Computed values

a-InGaZnO4 (cooling rate 3 K/ps), Zn atom (neighbours O at 1.93, 1.99 and 2.00 Å; H at 1.66 Å; nearest metal Zn at 2.58 Å; 1.66 Å from the defect) at an O vacancy holding one H (charge -1; as H on metal; the missing O was bonded to 1 In, 1 Ga and 1 Zn; nearest metals In at 1.7 Å, Ga at 1.8 Å, Zn at 2.1 Å, Zn at 2.8 Å and Ga at 3.1 Å)
functional: r2SCAN ΔSCF
remark: not checked against measurements; a learned potential made the glass; metals trap two of the electrons, and in HSE06 such forms are almost never as stable as charge +1; without the cell's charged background, about 0.2 eV higher per unit of positive charge
core-level Zn 2p binding-energy shift (relative to its element's mean in the defect-free film): 0.02 eV